With r2SCAN, we obtain for tetragonal Zr₄NbN₄ (I4/m, no. 87) a formation enthalpy of -1.7 eV/atom.
Calculations on monoclinic Cs₂Cu₂US₄ (C2/m, no. 12) with r²SCAN+rVV10 shifted to the HSE06 gap yield a long-wavelength refractive index of 2.39, an ε_∞ of 5.71, an index of refraction n for 589 nm light of 2.78, an optical birefringence (λ → ∞) of 0.289, a Δn at 589 nm of 0.905 and an energy at which direct absorption first reaches 1 per micrometre of 2.13 eV.
With r²SCAN+U, we obtain for praseodymium orthoferrite (PrFeO₃) (remark: 4f levels left out; 4f moments left out) a linear pressure coefficient of E_g of 0.7 meV/GPa, a calculated volume deformation potential of the band gap a_V of -0.12 eV, a calculated volume deformation potential of the minimum direct band gap of -0.12 eV, a d ln M/d ln V of 0.12 and a modulus of hydrostatic compression of 179 GPa.
Calculations on orthorhombic Sc₈PtAl₂ (Immm, no. 71) with r2SCAN yield a number of electrons in occupied 3d states per Sc atom of 1.9, a mean energy of the filled scandium 3d states measured from the Fermi level of -1.35 eV, a number of electrons in occupied 5d states per Pt atom of 8.9, a mean energy of the filled platinum 5d states measured from the Fermi level of -4.21 eV, a number of electrons in occupied 3p states per Al atom of 2.9 and a mean energy of the filled aluminum 3p states measured from the Fermi level of -1.91 eV.